BaCuNpSe4 (space group P21/m) by r2SCAN+rVV10 => band center ε_5f − EF of occupied Np states -1.17 eV, 4p-projected electron count per Se site in the occupied bands 4.7, band center ε_4p − EF of occupied Se states -2.84 eV
LaAcNi₂Sb₂ (space group P-3m1, No. 164) by r2SCAN => band center ε_5p − EF of occupied Sb states -3.10 eV
Y6SnP3S2 (space group C2/m) by r2SCAN => band center ε_3p − EF of occupied P states -3.13 eV, 3p-projected electron count per S site in the occupied bands 4.7, band center ε_3p − EF of occupied S states -4.77 eV
Y₅Sb₄Te (space group I4/m, No. 87) by r2SCAN+rVV10 => band center ε_5s − EF of occupied Te states -12.52 eV, 5p-projected electron count per Te site in the occupied bands 4.6, band center ε_5p − EF of occupied Te states -4.19 eV
NpMoC₂ (space group Pnma, No. 62) by r2SCAN => band center ε_2p − EF of occupied C states -3.49 eV
Y2InAs (space group R-3m) by r2SCAN+rVV10 => band center ε_4s − EF of occupied As states -10.81 eV, 4p-projected electron count per As site in the occupied bands 3.9, band center ε_4p − EF of occupied As states -2.77 eV
AuGe₃Te₄ (space group Amm2, No. 38) by r2SCAN+rVV10 => band center ε_5s − EF of occupied Te states -11.60 eV, 5p-projected electron count per Te site in the occupied bands 4.1, band center ε_5p − EF of occupied Te states -3.34 eV
Sn₆Sb₂AsTe₃ (space group C2/m, No. 12) by r2SCAN+rVV10 => band center ε_5s − EF of occupied Te states -11.45 eV, 5p-projected electron count per Te site in the occupied bands 4.2, band center ε_5p − EF of occupied Te states -3.04 eV
Nb₂VSe₂S₄ (space group P3m1, No. 156) by r2SCAN+rVV10 => band center ε_3p − EF of occupied S states -3.17 eV
La₂MnNi₃As₄ (space group P-4m2, No. 115) by r2SCAN => band center ε_3d − EF of occupied Ni states -2.09 eV, 4s-projected electron count per As site in the occupied bands 1.6, band center ε_4s − EF of occupied As states -11.76 eV, 4p-projected electron count per As site in the occupied bands 3.7, band center ε_4p − EF of occupied As states -4.07 eV
ZnAlCr₄S₈ (space group F-43m, No. 216) by r2SCAN => band center ε_3p − EF of occupied S states -4.73 eV
Ge₂TeSe (space group Pm, No. 6) by r2SCAN+rVV10 => band center ε_5p − EF of occupied Te states -3.57 eV, 4p-projected electron count per Se site in the occupied bands 4.3, band center ε_4p − EF of occupied Se states -3.90 eV
BaGeP (space group P21/m) by r2SCAN+rVV10 => band center ε_3p − EF of occupied P states -1.93 eV
InSbTe₂ (space group P2₁/m, No. 11) by r2SCAN+rVV10 => band center ε_5p − EF of occupied Sb states -3.52 eV, 5s-projected electron count per Te site in the occupied bands 1.8, band center ε_5s − EF of occupied Te states -11.44 eV, 5p-projected electron count per Te site in the occupied bands 4.2, band center ε_5p − EF of occupied Te states -3.08 eV
CaAg₂TeS₄ (space group Imma, No. 74) by r2SCAN => band center ε_3p − EF of occupied S states -2.94 eV
La6SbSe5 (space group C2/m) by r2SCAN+rVV10 => band center ε_5p − EF of occupied Sb states -2.52 eV, 4p-projected electron count per Se site in the occupied bands 4.5, band center ε_4p − EF of occupied Se states -4.40 eV